DFT results

Calculations on the reaction [C2H5S]* + Ru(tmm)(CO)3 → [C2H5S]Ru(tmm)(CO)2* + CO (Ru(tmm)(CO)3 = tricarbonyl(trimethylenemethane)ruthenium) at a full inhibitor layer of ethanethiol (bound by EtSH → C2H5S* + ½ H2; 6.3 per nm²) on bare Ru(0001) (1.57 nm² cell, gas at 10 Pa) with transition-state theory on rev-vdW-DF2//r2SCAN+rVV10 (remark: not checked against measurements; from a constrained structure, not a true saddle; the final products' energy is unknown; with estimated vibrations) yield a log10 of the net rate per site in s⁻¹, ignoring competing reactions (150 °C) of -60.8, a log10 of the net rate per site in s⁻¹, ignoring competing reactions (250 °C) of -49.4 and a log10 of the net rate per site in s⁻¹, ignoring competing reactions (350 °C) of -41.6. With transition-state theory on rev-vdW-DF2//r2SCAN+rVV10, we obtain for the reaction N-H* + Ti(NMe2)4 → N-Ti(NMe2)3* + HNMe2 (Ti(NMe2)4 = tetrakis(dimethylamido)titanium) at a full inhibitor layer of acetic acid (bound by AcOH + NH2* → C2H3O2* + NH3; 4.3 per nm²) on amorphous Si3N4 with 4.3 NH2 and 4.3 NH per nm² (1.16 nm² cell, gas at 10 Pa) (remark: not checked against measurements; its edge-sharing tetrahedra may be unusually reactive; one patch of a glass that a learned potential made; the slab has a lower form; with estimated vibrations) a log10 of the net rate per site in s⁻¹, ignoring competing reactions (150 °C) of -16.1, a log10 of the net rate per site in s⁻¹, ignoring competing reactions (250 °C) of -13.8 and a log10 of the net rate per site in s⁻¹, ignoring competing reactions (350 °C) of -12.2. With transition-state theory on HSE06-D3(BJ)//r2SCAN+rVV10, we obtain for the reaction O-[C4H12NSi]* + MoO2Br2 → O-MoOBr2(O[C4H12NSi])* at a full inhibitor layer of bis(dimethylamino)dimethylsilane (bound by SiMe2(NMe2)2 + H* → SiC4H12N* + C2H7N; 2.1 per nm²), less one molecule per cell, on amorphous SiO2 with 4.1×10¹⁴ OH/cm² (surface cell area 1.45 nm², p = 10 Pa) (remark: not checked against measurements; an unconfirmed saddle; one patch of a glass that a learned potential made; the product can fall back, so it assumes a further step that takes 1 s; the reference layer relaxed to a lower form; the slab has a lower form; with estimated vibrations) a log10 of the net rate per site in s⁻¹, ignoring competing reactions (250 °C) of -10.2, a log10 of the net rate per site in s⁻¹, ignoring competing reactions (400 °C) of -9.3 and a log10 of the net rate per site in s⁻¹, ignoring competing reactions (550 °C) of -10.1. Calculations on the reaction C6H4N3* + H* → benzotriazole at a full inhibitor layer of benzotriazole (bound by benzotriazole + OH* → C6H4N3* + H2O; 3.6 per nm²) on amorphous Al2O3 with 7.2 OH per nm² (1.11 nm² cell) with transition-state theory on HSE06-D3(BJ)//r2SCAN+rVV10 (remark: r2SCAN+rVV10 missed its lab check on layers' densities and losses; one patch of a glass that a learned potential made; other bonds change too; the loss may only thin the layer; the slab has a lower form) yield a log10 of the net rate per site in s⁻¹, ignoring competing reactions (150 °C) of -0.9, a log10 of the net rate per site in s⁻¹, ignoring competing reactions (250 °C) of 2.7, a log10 of the net rate per site in s⁻¹, ignoring competing reactions (350 °C) of 5.0 and a log10 of the net rate per site in s⁻¹, ignoring competing reactions (450 °C) of 6.7. Calculations on the reaction Mo(CO)6 → Mo(CO)5* + CO* at a full inhibitor layer of CF3COOH (bound by CF3COOH → C2OF3* + O* + ½ H2; 3.9 per nm²) on pristine Mo(110) (surface cell area 1.54 nm², p = 10 Pa) with transition-state theory on rev-vdW-DF2//r2SCAN+rVV10 (remark: not checked against measurements; from a constrained structure, not a true saddle; the product can fall back, so it assumes a further step that takes 1 s; with estimated vibrations) yield a log10 of the net rate per site in s⁻¹, ignoring competing reactions (150 °C) of -17.3, a log10 of the net rate per site in s⁻¹, ignoring competing reactions (250 °C) of -17.0 and a log10 of the net rate per site in s⁻¹, ignoring competing reactions (350 °C) of -16.7. With transition-state theory on rev-vdW-DF2//r2SCAN+rVV10, we obtain for the reaction Hf(NEtMe)4 → C12H31HfN4* + H* (by C-H scission; Hf(NEtMe)4 = tetrakis(ethylmethylamido)hafnium) at a full inhibitor layer of acetylacetone (enol) (bound by Hacac → C5H7O2* + ½ H2; 2.7 per nm²) on pristine Cu(111) (surface cell area 1.48 nm², p = 10 Pa) (remark: not checked against measurements; a product has no bond to the surface, and might desorb; assumes that the H is carried off; the inhibitors move aside, over an unknown barrier; with estimated vibrations) a log10 of the net rate per site in s⁻¹, ignoring competing reactions (150 °C) of -11.1, a log10 of the net rate per site in s⁻¹, ignoring competing reactions (250 °C) of -9.8 and a log10 of the net rate per site in s⁻¹, ignoring competing reactions (350 °C) of -8.9. Calculations on the reaction Hf(OiPr)4 → Hf(OiPr)3* + OiPr* (Hf(OiPr)4 = tetraisopropoxohafnium) on wurtzite-structure (B4) CoO(0001) with 5.7 bridging OH per nm², standing in for the native oxide of cobalt (surface cell area 1.40 nm², p = 10 Pa) with transition-state theory on rev-vdW-DF2//r2SCAN+rVV10 (remark: this method missed its lab check on sticking probabilities; includes a rearrangement of the surface; the product can fall back, so it assumes a further step that takes 1 s; the saddle may be that of another motion; this method nearly closes the oxide's gap; with estimated vibrations) yield a log10 of the net rate per site in s⁻¹, ignoring competing reactions (150 °C) of -2.7, a log10 of the net rate per site in s⁻¹, ignoring competing reactions (250 °C) of -2.1, a log10 of the net rate per site in s⁻¹, ignoring competing reactions (350 °C) of -1.9 and a log10 of the net rate per site in s⁻¹, ignoring competing reactions (450 °C) of -3.6. Calculations on the reaction [C4H7O]* + Ru(EtCp)(dmpd) → dmpd* + [C4H7O]Ru(EtCp)* (Ru(EtCp)(dmpd) = (2,4-dimethylpentadienyl)(ethylcyclopentadienyl)ruthenium) at a full inhibitor layer of butanal (bound by butanal → C4H7O* + ½ H2; 5.6 per nm²), less one molecule per cell, on bare TiN(100) (1.78 nm² cell, gas at 10 Pa) with transition-state theory on optB88-vdW//r2SCAN+rVV10 (remark: not checked against measurements; a structure isn't fully relaxed; from a constrained structure, not a true saddle; the final products' energy is unknown; with estimated vibrations) yield a log10 of the net rate per site in s⁻¹, ignoring competing reactions (150 °C) of -48.6, a log10 of the net rate per site in s⁻¹, ignoring competing reactions (250 °C) of -39.6 and a log10 of the net rate per site in s⁻¹, ignoring competing reactions (350 °C) of -33.5. Calculations on the reaction HfCp(NMe2)3 → C11H22HfN3* + H* (by C-H scission; HfCp(NMe2)3 = (cyclopentadienyl)tris(dimethylamido)hafnium) at a full inhibitor layer of bis(dimethylamino)dimethylsilane (bound by SiMe2(NMe2)2 → SiC4H12N* + C2H6N*; 1.3 per nm²) on pristine W(110) (surface cell area 1.48 nm², p = 10 Pa) with transition-state theory on r2SCAN+rVV10 (remark: not checked against measurements; assumes that the H is carried off; the inhibitors move aside, over an unknown barrier; with estimated vibrations) yield a log10 of the net rate per site in s⁻¹, ignoring competing reactions (150 °C) of -14.0, a log10 of the net rate per site in s⁻¹, ignoring competing reactions (250 °C) of -12.7 and a log10 of the net rate per site in s⁻¹, ignoring competing reactions (350 °C) of -11.7. Calculations on the reaction O-H* + HfCp2Cl2 → O-Hf(C5H5)Cl2* + CpH (HfCp2Cl2 = dichlorobis(cyclopentadienyl)hafnium) at a full inhibitor layer of butanethiol (bound by BuSH + OH* → C4H9S* + H2O; 3.3 per nm²), less one molecule per cell, on amorphous HfO2 with 6.7×10¹⁴ OH/cm² (surface cell area 1.19 nm², p = 10 Pa) with transition-state theory on HSE06-D3(BJ)//r2SCAN+rVV10 (remark: not checked against measurements; from a constrained structure, not a true saddle; one patch of a glass that a learned potential made; with estimated vibrations) yield a log10 of the net rate per site in s⁻¹, ignoring competing reactions (150 °C) of -6.6, a log10 of the net rate per site in s⁻¹, ignoring competing reactions (250 °C) of -5.7 and a log10 of the net rate per site in s⁻¹, ignoring competing reactions (350 °C) of -5.2. With transition-state theory on rev-vdW-DF2//r2SCAN+rVV10, we obtain for the reaction [C5H7O2]* + MoCl5 → Cl* + [C5H7O2]MoCl4* at a full inhibitor layer of acetylacetone (enol) (bound by Hacac + OH* → C5H7O2* + H2O; 3.0 per nm²), less one molecule per cell, on m-ZrO2(-111) hydroxylated with 4.5 bridging OH nm⁻² (surface cell area 1.33 nm², p = 10 Pa) (remark: not checked against measurements; no saddle was found; other bonds change too; the product can fall back, so it assumes a further step that takes 1 s; the products lie above the transition state; the reference layer relaxed to a lower form; with estimated vibrations) a log10 of the net rate per site in s⁻¹, ignoring competing reactions (250 °C) of -15.7, a log10 of the net rate per site in s⁻¹, ignoring competing reactions (400 °C) of -15.3 and a log10 of the net rate per site in s⁻¹, ignoring competing reactions (550 °C) of -15.1. With transition-state theory on rev-vdW-DF2//r2SCAN+rVV10, we obtain for the reaction GeH4 → GeH3* + H* on clean Ge(100)-p(2×2) with buckled dimers (surface cell area 1.28 nm², p = 10 Pa) (remark: this method missed its lab check on sticking probabilities; a by-product's leaving isn't counted; a lower path may exist; the product can fall back, so it assumes a further step that takes 1 s) a log10 of the net rate per site in s⁻¹, ignoring competing reactions (150 °C) of -1.8, a log10 of the net rate per site in s⁻¹, ignoring competing reactions (250 °C) of -1.2, a log10 of the net rate per site in s⁻¹, ignoring competing reactions (350 °C) of -1.9 and a log10 of the net rate per site in s⁻¹, ignoring competing reactions (450 °C) of -3.1.